Computed values

formula; case; theory; remark; result
Bi4 adsorbed on single-layer 1T-SnS2; lowest-energy geometry found, no chemical reaction with the support; HSE06+D3(BJ)//r2SCAN+rVV10; "the same calculation in r2SCAN+rVV10 missed its lab check; the intact adatom is only metastable"; Eb = [n E_adatom/slab − E_cluster/slab − (n − 1) E_slab]/n 1.57 eV
Ti cluster of 6 atoms on β-Si3N4(10-10) carrying 4.5 NH2/nm² and 4.5 NH/nm²; lowest-energy geometry found, no chemical reaction with the support; rev-vdW-DF2; "the same calculation in r2SCAN+rVV10 missed its lab check; may include a change of the surface itself; rests on an intact structure that is metastable against reacting with the surface"; "Eb = [n E_adatom/slab − E_cluster/slab − (n − 1) E_slab]/n 1.89 eV; E_detach (one atom to an isolated adatom) 2.19 eV; E/atom above the bulk metal 1.84 eV; per-atom atomization energy of the supported cluster, to free atoms and the bare surface 3.55 eV; ΔE of fission into supported clusters of size 4 and 2 2.80 eV; ΔE of fission into supported clusters of size 3 and 3 2.34 eV"
5-atom Mg cluster adsorbed on H-passivated Si(100)-2×1, one H bonded to every dimer atom; lowest-energy geometry found, no chemical reaction with the support; PBEsol; "the same calculation in r2SCAN+rVV10 missed its lab check; a lower flat form between the capping groups may have been missed; the intact adatom is only metastable; a larger cell may hold a lower, longer shape; rests on an intact structure that is metastable against reacting with the surface; a cluster changed between flat and heaped in this method; the flat form isn't level"; "Eb = [n E_adatom/slab − E_cluster/slab − (n − 1) E_slab]/n 0.27 eV; E_detach (one atom to an isolated adatom) 0.11 eV"
Mg_4 cluster on the hydroxylated (-111) surface of monoclinic HfO2 with 2.3 nm⁻² terminal OH and 2.3 nm⁻² bridging OH; lowest-energy geometry found, no chemical reaction with the support; rev-vdW-DF2; the same calculation in r2SCAN+rVV10 missed its lab check; "Eb = [n E_adatom/slab − E_cluster/slab − (n − 1) E_slab]/n 0.29 eV; E_detach (one atom to an isolated adatom) 0.55 eV; E/atom above the bulk metal 0.51 eV; per-atom atomization energy of the supported cluster, to free atoms and the bare surface 0.86 eV; ΔE of fission into supported clusters of size 2 and 2 0.49 eV"
cluster of 3 Fe atoms on a WS2 monolayer; lowest-energy geometry found, no chemical reaction with the support; rev-vdW-DF2; "the same calculation in r2SCAN+rVV10 missed its lab check; rests on an intact structure that is metastable against reacting with the surface; the flat form isn't level"; "Eb = [n E_adatom/slab − E_cluster/slab − (n − 1) E_slab]/n 0.61 eV; E_detach (one atom to an isolated adatom) 1.25 eV; E/atom above the bulk metal 2.47 eV; per-atom atomization energy of the supported cluster, to free atoms and the bare surface 2.57 eV"
cluster of 2 Co atoms on the bare RuO2(110) surface; lowest-energy geometry found, no chemical reaction with the support; r2SCAN+rVV10; "this method missed its lab check; rests on an intact structure that is metastable against reacting with the surface; the slab's magnetism may be an artefact"; "Eb = [n E_adatom/slab − E_cluster/slab − (n − 1) E_slab]/n 0.06 eV; E_detach (one atom to an isolated adatom) 0.12 eV"
Sn_3 on Ru(0001) with every fcc hollow filled by H; lowest-energy geometry found, no chemical reaction with the support; r2SCAN+rVV10; "this method missed its lab check; includes the adatoms' reaction with the surface's H"; "Eb = [n E_adatom/slab − E_cluster/slab − (n − 1) E_slab]/n 0.04 eV; E_detach (one atom to an isolated adatom) 0.02 eV"
cluster of 6 Mn atoms on a MoTe2 monolayer; lowest-energy geometry found, no chemical reaction with the support; r2SCAN+rVV10; "this method missed its lab check; an atom lies within the surface; includes the cost of raising sunken adatoms to the surface; rests on an intact structure that is metastable against reacting with the surface; its magnetic state differs between methods"; "Eb = [n E_adatom/slab − E_cluster/slab − (n − 1) E_slab]/n -0.69 eV; E_detach (one atom to an isolated adatom) -0.32 eV"
supported W_5 cluster on bare m-ZrO2(-111); lowest-energy geometry found, no chemical reaction with the support; r2SCAN+rVV10; "this method missed its lab check; rests on an intact structure that is metastable against reacting with the surface"; "Eb = [n E_adatom/slab − E_cluster/slab − (n − 1) E_slab]/n 2.89 eV; E_detach (one atom to an isolated adatom) 3.68 eV; E/atom above the bulk metal 3.02 eV; per-atom atomization energy of the supported cluster, to free atoms and the bare surface 5.33 eV; ΔE of fission into supported clusters of size 3 and 2 4.86 eV"
5-atom Sb nanocluster on W(110) with O occupying threefold hollows in a (2×1) superstructure at 50% of a monolayer; lowest-energy geometry found, no chemical reaction with the support; RPBE; "the same calculation in r2SCAN+rVV10 missed its lab check; the flat form isn't level"; "Eb = [n E_adatom/slab − E_cluster/slab − (n − 1) E_slab]/n -0.28 eV; per-atom atomization energy of the supported cluster, to free atoms and the bare surface 2.37 eV; ΔE of fission into supported clusters of size 3 and 2 -1.19 eV"
cluster of 5 antimony atoms on a (0001)-oriented 4H-SiC substrate passivated with one H per uppermost Si atom; lowest-energy geometry found, no chemical reaction with the support; PBEsol; "the same calculation in r2SCAN+rVV10 missed its lab check; rests on an intact structure that is metastable against reacting with the surface"; "Eb = [n E_adatom/slab − E_cluster/slab − (n − 1) E_slab]/n 2.43 eV; E_detach (one atom to an isolated adatom) 1.77 eV"
α-MoO3(010)-supported Co_5 cluster (bare support); lowest-energy geometry found, no chemical reaction with the support; rev-vdW-DF2; "the same calculation in r2SCAN+rVV10 missed its lab check; an atom lies within the surface; includes the cost of raising sunken adatoms to the surface; the flat form isn't level"; Eb = [n E_adatom/slab − E_cluster/slab − (n − 1) E_slab]/n -0.44 eV
a 2-atom Mg cluster on hydroxylated α-Al2O3(0001), with 15.3 bridging OH per nm²; lowest form found, unreacted with the surface; PBEsol; "the same calculation in r2SCAN+rVV10 missed its lab check; the flat form isn't level"; "Eb = [n E_adatom/slab − E_cluster/slab − (n − 1) E_slab]/n 0.03 eV; E_detach (one atom to an isolated adatom) 0.07 eV; E/atom above the bulk metal 1.27 eV; per-atom atomization energy of the supported cluster, to free atoms and the bare surface 0.45 eV"
a 5-atom Mn cluster on bare WC(0001), ending in W; lowest form found, unreacted with the surface; r2SCAN+rVV10; this method missed its lab check; "Eb = [n E_adatom/slab − E_cluster/slab − (n − 1) E_slab]/n 0.33 eV; E_detach (one atom to an isolated adatom) 0.55 eV; per-atom atomization energy of the supported cluster, to free atoms and the bare surface 3.39 eV; ΔE of fission into supported clusters of size 3 and 2 0.67 eV"
cluster of 2 Ag atoms on the bare RuAl(110) surface; lowest-energy geometry found, no chemical reaction with the support; RPBE; the same calculation in r2SCAN+rVV10 missed its lab check; "Eb = [n E_adatom/slab − E_cluster/slab − (n − 1) E_slab]/n 0.09 eV; E_detach (one atom to an isolated adatom) 0.17 eV; E/atom above the bulk metal -0.07 eV; per-atom atomization energy of the supported cluster, to free atoms and the bare surface 2.08 eV"
Pd_4 cluster on the clean distorted cubic TaN(100) surface; lowest-energy geometry found, no chemical reaction with the support; RPBE; "the same calculation in r2SCAN+rVV10 missed its lab check; a soft, vacancy-free slab, unlike the real crystal"; "Eb = [n E_adatom/slab − E_cluster/slab − (n − 1) E_slab]/n 0.31 eV; E_detach (one atom to an isolated adatom) 0.52 eV; per-atom atomization energy of the supported cluster, to free atoms and the bare surface 2.71 eV; ΔE of fission into supported clusters of size 2 and 2 0.49 eV"